DFT results

When the reaction AsH2C(CH3)3(g) → AsHC(CH3)3* + H* (dissociative adsorption; AsHC(CH3)3 goes to the Si atom and H to the Ge atom) at neighbouring atoms of two dimers in one row (bare Si and bare Ge) on clean Si(001)-2×1 (2.36 nm² cell) is calculated with transition-state theory on rev-vdW-DF2//r2SCAN+rVV10 (remark: r2SCAN+rVV10 missed its lab check on barriers; a state with two lone dangling bonds may have a lower, spin-polarized form), the log10 k (s⁻¹) for barrier crossing from the adsorbed state, 400 °C is 10.0, the log10 k (s⁻¹) for barrier crossing from the adsorbed state, 600 °C is 10.7, the log10 k (s⁻¹) for barrier crossing from the adsorbed state, 800 °C is 11.1 and the log10 k (s⁻¹) for barrier crossing from the adsorbed state, 1000 °C is 11.4.